DFT results

When La2LuAl3O9 (Cmmm) is calculated with PBE, the heat of formation is -3.25 eV atom⁻¹.
When Cd2SeTe (P3m1) is calculated with PET-MAD-S 1.6 (machine-learned potential), the heat of formation is -0.66 eV atom⁻¹.
We ran r²SCAN on Cu2ZnSnS3Se (P1, No. 1) (P1 order with 42% unlike pairs) and found that its heat of formation is -0.55 eV atom⁻¹.
When HgTiNSb (P3m1, No. 156) is calculated with PET-MAD-S 1.6 (machine-learned potential) (remark: doubtful: it relaxed to a cell whose proportions differ from the given one's by over 8%), the heat of formation is 0.13 eV atom⁻¹.
When Zn5S4Se (R3m, No. 160) is calculated with PBE, the heat of formation is -0.78 eV atom⁻¹.
When bixbyite Al2O3 is calculated with PBE, the heat of formation is -2.99 eV atom⁻¹. Experiment gives Al2O3 (α, R-3c) a formation enthalpy of -1675.7 kJ/mol, or -3.4735 eV/atom.
When CoCuSi2 (Pmn21) is calculated with LDA (remark: doubtful: it includes the strain energy of another functional's geometry), the heat of formation is -0.24 eV atom⁻¹.
When Ta3Nb (Fm-3m, No. 225) is calculated with SevenNet-l3i5 (machine-learned potential), the heat of formation is 0.00 eV atom⁻¹.
When NdAuAl (P63/mmc) is calculated with MACE-MPA-0 (machine-learned potential), the heat of formation is -0.71 eV atom⁻¹.
We ran SevenNet-0 (machine-learned potential) on Li2Fe2PAs (P4mm) and found that its heat of formation is -0.58 eV atom⁻¹.
When GeV3C3Sn (Pmm2, No. 25) is calculated with r²SCAN, the heat of formation is 0.38 eV atom⁻¹.
We ran SevenNet-0+D3(BJ) (machine-learned potential) on CdHgSTe (P3m1) and found that its heat of formation is -0.28 eV atom⁻¹.
When Sc2InAlO6 (R3, No. 146) is calculated with PBE, the heat of formation is -2.83 eV atom⁻¹.
When Sc2TaBiO8 (I-4, No. 82) is calculated with vdW-DF2 (remark: doubtful: it includes the strain energy of another functional's geometry), the heat of formation is -2.73 eV atom⁻¹.
When Mo4Se5Te3 (Pm, No. 6) is calculated with LDA (remark: doubtful: it includes the strain energy of another functional's geometry), the heat of formation is -0.55 eV atom⁻¹.
When WTaIr2Co4 (Amm2, No. 38) is calculated with PW91 (remark: doubtful: it includes the strain energy of another functional's geometry), the heat of formation is -0.27 eV atom⁻¹.
We ran LDA on SbB5N6 (P-6m2) (remark: doubtful: it includes the strain energy of another functional's geometry) and found that its heat of formation is 0.38 eV atom⁻¹.
When rutile TiO2 (P4_2/mnm, No. 136) is calculated with PBEsol (remark: doubtful: it includes the strain energy of another functional's geometry), the heat of formation is -3.08 eV atom⁻¹. When it is measured, the formation enthalpy is -218 kcal/mol (rutile, 298 K).
When delafossite AuAlO2 (R-3m, No. 166) is calculated with MACE-MPA-0 (machine-learned potential), the heat of formation is -2.00 eV atom⁻¹.
We ran LDA on LiZnAuSn (F-43m) and found that its heat of formation is -0.28 eV atom⁻¹.
When WO3 (P2_1/c, No. 14) is calculated with PBEsol, the heat of formation is -2.20 eV atom⁻¹. As measured, WO3 (yellow, P21/c) has a formation enthalpy of -200.8 kcal/mol, or -2.177 eV/atom (298 K).
We ran MACE-MPA-0 (machine-learned potential) on PbCdS2 (P-6m2, No. 187) (remark: doubtful: it includes the strain energy of another functional's geometry) and found that its heat of formation is -0.35 eV atom⁻¹.
We ran PBEsol on Zr4CN3 (Pm-3m) and found that its heat of formation is -1.74 eV atom⁻¹.
We ran PET-OMAD-S (machine-learned potential) on In3Ga2AlN6 (Cm, No. 8) and found that its heat of formation is -0.41 eV atom⁻¹.